| Crystal | Case | Theory | Remark | Bader charge on Ru in the ground state [e] | Bader charge on core-ionised Ru, counting the hole's positive charge [e] |
|---|---|---|---|---|---|
| bare Ru(0001) | surface Ru atom (bonded to H and 9 Ru, and to Si of the adsorbate; 0.1 Å above the adsorbate-free surface's top heavy atom; one of 2 alike) beside the adsorbed product of the step SiH3(NiPr2) → SiH3* + NiPr2*, coverage 0.99 per nm² | r²SCAN on r²SCAN+rVV10 geometries | the product may have lower forms | -0.08 | -0.36 |